{"formula": "V2NiKO7", "sg": "P2/c, monoclinic", "xc": "PBE+U", "largest spin moment on one atom [μB]": 1.320}